| compound | symmetry | theory | remark | calculated band gap [eV] |
|---|---|---|---|---|
| monoclinic AgNb13O33 | C2 | HSE06 | - | 3.11 |
| KNa2PS4 | I-42m | HSE06 | - | 3.70 |
| hexagonal TmNiP | P63/mmc | HSE06 | 4f levels left out | 0.00 |
| tavorite-type iron fluorosulfate | C2/c | GW (G₀W₀@r2SCAN) | - | 4.25 |